Q: What does rev-vdW-DF2 give for RhF<sub>6</sub>* + Si* → RhF<sub>5</sub>* + SiF* on Rh(111) (remark: this method puts whole depositions too far uphill)?
A: The energy of reaction with all species adsorbed separately is -2.97 eV.

Task: estimate the harmonic transition-state theory on r²SCAN+rVV10//rev-vdW-DF2 result for the reaction CH3NCH* → CH3NC* + H* on Ni-terminated δ-Ni2Si(100) (axes b < a < c) (remark: the same calculation in rev-vdW-DF2 missed its lab check on barriers).
Answer: log10 of the forward rate constant in s⁻¹ at 200 °C 4.8, log10 of the forward rate constant in s⁻¹ at 300 °C 6.4, log10 of the forward rate constant in s⁻¹ at 400 °C 7.5 and lg(k<sub>rev</sub>/s⁻¹) at 300 °C, site-normalised, unit coverages 6.6